TiGeO₄ (Cmmm), at 15 GPa
functional: r²SCAN
lowest zone-centre optic mode frequency (negative when imaginary): 107.0 cm^-1
orientation-averaged phonon thermal conductivity at 300 K: 34.72 W m-1 K-1
orientation-averaged phonon thermal conductivity at 300 K for isotopically pure material: 35.73 W m-1 K-1

Sc3C2 (R-3c)
functional: r²SCAN
cell volume per atom: 15 Å³ per atom

Ba₆Te₂S₃Se (C2)
functional: r2SCAN+D4
remark: doubtful
m_e*: 0.43 m₀

Cd₂AsI (I4̄2d), at 3 GPa
functional: CAM-B3LYP
remark: without LO-TO splitting
highest phonon wavenumber at q = 0 (without LO–TO splitting): 270 cm^-1